DFT results

* low-density non-crystalline InGaZnO₄ (mass density 4.75 g/cm³), O atom (bonded to 2 In and 1 Ga at 1.82 to 2.22 Å) (the higher in coupling of 2 such), defect-free, quenched sample 2: LAK on r2SCAN geometries (remark: such values missed their lab check; a learned potential made the glass) quadrupole coupling C_Q of ¹⁷O 4.95 MHz